Calculations on Hf at the coincidence interface of Cu(111) with two sheets of graphene (one solute atom per 0.66 nm², matched at 12:13 surface cells, rotated by 16.1°, graphene strained by -1.5% and -1.5%) with r2SCAN+rVV10 (remark: not checked against measurements; an idealized interface, with no sites tried inside the graphene) yield a free-surface segregation energy of a solute from a substitutional site in bulk Cu to the Cu fracture surface (negative if bound) of -0.11 eV.
Calculations on the reaction SiH3CH3* → CH3* + SiH3* on Si-terminated IrSi(011) (axes b < a < c) precovered with 4.4 PF3 per nm² (A = 1.57 nm²) with rev-vdW-DF2 (remark: this method missed its lab check on clean surfaces' barriers) yield an energy barrier for the surface reaction from the adsorbed initial state of 1.81 eV, an ETS − E(gas-phase reactant) of 1.55 eV and a difference in gas-referenced transition-state energy between the covered and clean surfaces (covered − clean) of 0.43 eV.
With r2SCAN, we obtain for Rh replacing Ti in tetragonal O3SrTi (I4/mcm, tetragonal) (total spin moment of 2 μB in the +1 charge state and 1 μB in the 0 charge state) (remark: the carrier changes its orbital on the way; depends on the cell's size; may include a distortion of the host itself; such barriers missed their lab check, and real ones can be far lower) a Marcus activation energy for electron capture by the defect in charge state +1 of 0.36 eV and a Marcus-theory energy barrier to hole capture, initial charge 0 of 0.01 eV.
With ωB97X-D3(BJ), we obtain for the transition state of the gas-phase abstraction SiH(N(CH3)2)3 + CH3 → SiH(N(CH2)(CH3))(N(CH3)2)2 + CH4 (doublet PES) an absolute value of the imaginary frequency of 1506 1/cm, a Hirshfeld fragment charge (first reactant) of 0.06 e and a summed atomic spin populations Σρ_spin of the reactant 1 fragment of 0.46.
Calculations on C on O's site next to Si on Al's site in alpha-Al2O3 (R-3c) (charge +1, C1 symmetry, local vibrational mode: the only one, shared by the defect's C and Si) with HSE06 at r2SCAN's lattice (remark: its lab check passed, but had no case like this) yield a vibrational frequency in the harmonic approximation of 946 1/cm.
Calculations on the aqueous cleavage of the Si-N bond of Si(NH2)3-NH2 (a cluster model of silicon nitride) by F⁻ (no further explicit waters, etchant at 1 mol/L, associative path) with ωB97M-V/SMD//B3LYP-D4 (remark: this method missed its lab check; with so few waters the separated reactants lie too high, so the etchant seems too reactive) yield an electronic energy of the reactant complex relative to the isolated reactants of -16.4 kJ mol⁻¹, an Eel(TS1, Si-F formation) − Eel(separated reactants) of 2.3 kJ mol⁻¹, a ΔE_elec of the intermediate (adduct) vs. separated reactants of -24.2 kJ mol⁻¹, an electronic energy change from the isolated reactants to transition state 2 (Si-N bond dissociation) of 91.7 kJ mol⁻¹ and a ΔEel(separated reactants → product complex) of 31.9 kJ mol⁻¹.
With B3LYP-D4/C-PCM, we obtain for the first transition state in the aqueous cleavage of the Si-Si bond of SiH(SiH3)2-SiH3 (a cluster model of silicon) by OH⁻ (4 further explicit waters, etchant at 1 mol/L, associative path; at this point: Si-O forms) a r(Si–Si_leaving) of 2.343 angstrom, an absolute value of the imaginary frequency of 81 1/cm, a Si···O distance for the bond being formed of 2.126 angstrom and an angle of the bond being formed to the leaving-group bond of 86 °.
Calculations on a surface Al atom (bonded to 6 Al, and to N of the adsorbate; 0.6 Å above the adsorbate-free surface's top heavy atom; one of 2 alike) beside intact adsorbed Hf(NEtMe)4 on clean Al(111) surface (coverage 0.69 × 10¹⁴ cm⁻²) with r2SCAN+rVV10 yield a d_min(Al–Al) of 2.85 angstrom, a longest Al–Al bond length of 2.92 angstrom and an aluminum–nitrogen bond distance to the adsorbate of 1.98 angstrom.